Calculations on Cl diffusion in bulk Ir with DFT (r2SCAN) (remark: this method missed its lab check) yield a substitutional Cl energy relative to the most stable Cl site there of 0.20 eV and an energy difference between the substitutional Cl–vacancy pair on Ir sites and the most stable state of Cl there of 0.00 eV.